Simulation summary

Compound	Space group	Theory	Remark	Volume [Å³/atom]
Ni7Au2	P-62m	GGA-PBEsol	-	12.2
Sr2Ni3ZnGa4	P-4m2	HSE	doubtful: it relaxed to a cell whose proportions differ from the given one's by over 8%	18.5